DFT results

Calculations on tetragonal Ni7GaBi2As2 [I4/mmm, No. 139] with r²SCAN yield a N_4p(E_F) of As in states/(eV·As atom) of 0.31. With r²SCAN, we obtain for trigonal ScNi2In2 [P-3m1, No. 164] a N_3d(E_F) of Sc in states/(eV·Sc atom) of 0.39, a N_3d(E_F) of Ni in states/(eV·Ni atom) of 0.28, a N_5s(E_F) of In in states/(eV·In atom) of 0.024 and a N_5p(E_F) of In in states/(eV·In atom) of 0.26. With r²SCAN+rVV10, we obtain for trigonal Cs3Ag2PbBr9 [P-3m1, No. 164] a N_4d(E_F) of Ag in states/(eV·Ag atom) of 0.64, a N_6s(E_F) of Pb in states/(eV·Pb atom) of 0.21, a N_6p(E_F) of Pb in states/(eV·Pb atom) of 0.099 and a N_4p(E_F) of Br in states/(eV·Br atom) of 0.37. Calculations on rhombohedral YPd4In2Ga [R-3m, No. 166] with r²SCAN yield a N_4d(E_F) of Y in states/(eV·Y atom) of 0.61, a N_4d(E_F) of Pd in states/(eV·Pd atom) of 0.23, a N_5s(E_F) of In in states/(eV·In atom) of 0.092, a N_5p(E_F) of In in states/(eV·In atom) of 0.43, a N_4s(E_F) of Ga in states/(eV·Ga atom) of 0.093 and a N_4p(E_F) of Ga in states/(eV·Ga atom) of 0.24.